DFT results

Within r2SCAN, LaNi₂Zn₃ [P6/mmm, no. 191] is found to have a density ρ of 7.79 g/cm3, an energy above the convex hull of competing phases of -4 meV/atom, a cohesive energy per atom of 3.31 eV atom⁻¹ and a density of states at the Fermi energy of 0.68 per eV per atom. Within r2SCAN, a MgFe₂O₄(110) slab [Imma, no. 74] (remark: may be polar) is found to have a surface energy σ of 1.45 J m-2.